Computed values

Compound	Space group	Theory	Electronic density of states near the Fermi level (within about 0.2 eV) [states/eV per atom]
Ru2MoSi6	Immm	DFT (PBE)	0.261
L12 AuCu3	-	DFT (PBEsol)	0.285